Computed values

potassium thallium telluride K3Tl4Te4 [Immm] | PBEsol | bulk modulus 22 GPa